{"compound": "oxygen on a monolayer of Rh on Ru(0001), after 100 L of O2 at 300 K", "method": "kinetic Monte Carlo on the mean of r2SCAN and BEEF-vdW", "O coverage [ML]": 0.34}
{"compound": "oxygen on a monolayer of Pd on Au(111), after 100 L of O2 at 300 K", "method": "kinetic Monte Carlo on r2SCAN (VASP)", "O coverage [ML]": 0.19}
{"compound": "O/V(110) after exposure to 3 L of O₂ at 350 K", "method": "kinetic Monte Carlo on the mean of r2SCAN and BEEF-vdW", "O coverage [ML]": 0.29}
{"compound": "O/Zr(0001) after exposure to 30 L of O₂ at 400 K", "method": "kinetic Monte Carlo on r2SCAN (VASP)", "O coverage [ML]": 0.48}
{"compound": "oxygen on Ru_ML/Pt(111) exposed to 30 L O₂ at 200 K", "method": "kinetic Monte Carlo on r2SCAN (VASP)", "O coverage [ML]": 0.57}
{"compound": "oxygen on Pt(111), after 100 L of O2 at 300 K", "method": "kinetic Monte Carlo on BEEF-vdW (VASP)", "O coverage [ML]": 0.02}
{"compound": "O/Ti(0001) after exposure to 123 L of O₂ at 400 K", "method": "kinetic Monte Carlo on r2SCAN (VASP)", "O coverage [ML]": 0.84}
{"compound": "oxygen on Rh(111), after 30 L of O2 at 200 K", "method": "kinetic Monte Carlo on BEEF-vdW (VASP, hop ceiling: 0.03)", "O coverage [ML]": 0.38}
{"compound": "O/Co(0001) after exposure to 100 L of O₂ at 250 K", "method": "kinetic Monte Carlo on r2SCAN (VASP, hop ceiling: 0.16)", "O coverage [ML]": 0.36}
{"compound": "oxygen on Pd_ML/Pt(111) exposed to 300 L O₂ at 600 K", "method": "kinetic Monte Carlo on r2SCAN (VASP)", "O coverage [ML]": 0.23}
{"compound": "oxygen on Ru(0001) at +2% strain, after 30 L of O2 at 400 K", "method": "kinetic Monte Carlo on PET-MAD (a learned potential)", "O coverage [ML]": 0.85}
{"compound": "O/Ir(111) after exposure to 10 L of O₂ at 450 K", "method": "kinetic Monte Carlo on r2SCAN (VASP)", "O coverage [ML]": 0.24}
{"compound": "oxygen on Mo(110), after 30 L of O2 at 400 K", "method": "kinetic Monte Carlo on the mean of r2SCAN and BEEF-vdW", "O coverage [ML]": 0.79}
{"compound": "oxygen on Mo_ML/W(110) exposed to 5 L O₂ at 300 K", "method": "kinetic Monte Carlo on BEEF-vdW (VASP)", "O coverage [ML]": 0.65}
{"compound": "oxygen on Rh_ML/Pt(111) exposed to 300 L O₂ at 600 K", "method": "kinetic Monte Carlo on BEEF-vdW (VASP)", "O coverage [ML]": 0.77}
{"compound": "oxygen on Pd_ML/Ru(0001) exposed to 10 L O₂ at 450 K", "method": "kinetic Monte Carlo on the mean of r2SCAN and BEEF-vdW", "O coverage [ML]": 0.00}
{"compound": "O/Nb(110) after exposure to 33.6 L of O₂ at 450 K", "method": "kinetic Monte Carlo on r2SCAN (VASP)", "O coverage [ML]": 0.52}
{"compound": "oxygen on a monolayer of Rh on Ir(111), after 1000 L of O2 at 250 K", "method": "kinetic Monte Carlo on BEEF-vdW (Quantum ESPRESSO)", "O coverage [ML]": 0.51}
{"compound": "oxygen on Pd(111), after 10 L of O2 at 450 K", "method": "kinetic Monte Carlo on r2SCAN (VASP)", "O coverage [ML]": 0.12}
{"compound": "O/Os(0001) after exposure to 7 L of O₂ at 400 K", "method": "kinetic Monte Carlo on BEEF-vdW (VASP)", "O coverage [ML]": 0.55}
{"compound": "O/Ni(111) after exposure to 100 L of O₂ at 250 K", "method": "kinetic Monte Carlo on the mean of r2SCAN and BEEF-vdW", "remark": "a bulk oxide is more stable", "O coverage [ML]": 0.43}
{"compound": "O/W(110) after exposure to 10 L of O₂ at 300 K", "method": "kinetic Monte Carlo on BEEF-vdW (VASP)", "O coverage [ML]": 0.81}
{"compound": "O/Al(111) after exposure to 10 L of O₂ at 450 K", "method": "kinetic Monte Carlo on r2SCAN (VASP)", "O coverage [ML]": 0.27}
{"compound": "oxygen on Pt_ML/Ir(111) exposed to 1000 L O₂ at 450 K", "method": "kinetic Monte Carlo on PET-MAD (a learned potential)", "O coverage [ML]": 0.43}
{"compound": "O/Ta(110) after exposure to 300 L of O₂ at 600 K", "method": "kinetic Monte Carlo on BEEF-vdW (VASP)", "O coverage [ML]": 1}
{"compound": "oxygen on Ru_ML/Re(0001) exposed to 1000 L O₂ at 250 K", "method": "kinetic Monte Carlo on BEEF-vdW (VASP)", "O coverage [ML]": 0.72}